triclinic C₆H₄AgN₅ (space group P1̄) by HSE06 -> theoretical E$_{g}$ (monolayer) 4.23 eV
SrSbS$_{2}$F (space group P$\bar{1}$) by r²SCAN+rVV10 -> theoretical E$_{g}$ (monolayer) 1.89 eV, theoretical monolayer band gap with spin-orbit coupling 1.88 eV
Bi$_{2}$Sn$_{2}$Se$_{5}$ (space group P$\bar{3}$m1) by HSE06 -> theoretical E$_{g}$ (monolayer) 0.65 eV
Li$_{2}$C$_{2}$N$_{8}$·2H$_{2}$O (space group P$\bar{1}$) by HSE06 -> theoretical E$_{g}$ (monolayer) 5.50 eV